Computed values

When CN-precovered Rh(111) (2.0 CN per nm²) with adsorbed CH (in-plane cell area 1.01 nm²) is calculated with rev-vdW-DF2 (remark: this method missed its lab check on clean surfaces), the formation energy (against CH4(g) and H2(g)) is 0.63 eV and the change in adsorption energy from the clean surface (positive if weaker) is 0.03 eV.